DFT results

Q: What does r2SCAN+rVV10 give for a surface Hf atom (bonded to 6 O, and to N of the adsorbate; 1.7 Å below the adsorbate-free surface's top heavy atom; one of 2 alike) beside the adsorbed product of the step O-H* + Hf(NEt2)4 → O-Hf(NEt2)3* + HNEt2 on hydroxylated (-111) face of monoclinic-phase HfO2 bearing 2.3 terminal and 2.3 bridging OH groups per square nanometer (adsorbed at a surface density of 0.76 × 10¹⁴ per cm²) (remark: the product may have lower forms)?
A: The Hf-O bond length (min) is 2.10 angstrom, the largest bonded Hf–O distance is 2.29 angstrom and the substrate–adsorbate bond distance d(Hf–N) is 2.41 angstrom.